DFT results

Q: What does r2SCAN with HSE06's shift give for a-Zn₁₃.₄Al₁₃In₁₁.₇Sn₃.₈O₅₈.₁ (remark: a learned potential made the glass)?
A: The n at 633 nm is 1.915.

Task: estimate the r2SCAN with HSE06's shift result for a-In₂₈.₈Hf₇.₇Ga₁.₉O₆₁.₅ (remark: a learned potential made the glass).
Answer: n at 633 nm 2.093

Task: estimate the r2SCAN with HSE06's shift result for a-Sn₂₀.₈In₁₁.₆Ge₂.₈O₆₄.₇ (remark: a learned potential made the glass).
Answer: n at 633 nm 2.086

Q: What does r2SCAN with HSE06's shift give for a-Sn₁₅.₈Ge₉.₁In₆.₃Ga₃.₉O₆₅ (remark: a learned potential made the glass)?
A: The n at 633 nm is 2.017.

Q: What does r2SCAN with HSE06's shift give for a-In₂₉.₉Sn₆.₅Ge₁.₉O₆₁.₇ (remark: a learned potential made the glass)?
A: The n at 633 nm is 2.115.

Q: What does r2SCAN with HSE06's shift give for a-Zn₂₃.₉Ga₁₇.₇Sn₂.₇O₅₅.₈ (remark: a learned potential made the glass)?
A: The n at 633 nm is 1.970.

Task: estimate the r2SCAN with HSE06's shift result for a-SiCN:H (40 at.% Si, 14 at.% C, 31 at.% N and 15 at.% H, 2.283 g/cc) (remark: a learned potential made the glass; this method failed a lab check: refractive index).
Answer: n at 633 nm 2.119

Task: estimate the r2SCAN with HSE06's shift result for amorphous In57Al30Zr13 oxide (remark: a learned potential made the glass).
Answer: n at 633 nm 1.987

Q: What does r2SCAN with HSE06's shift give for amorphous In57Zn29Al14 oxide (remark: a learned potential made the glass)?
A: The n at 633 nm is 2.057.

Q: What does r2SCAN with HSE06's shift give for amorphous Zn57Al32Sn11 oxide (remark: a learned potential made the glass)?
A: The n at 633 nm is 1.874.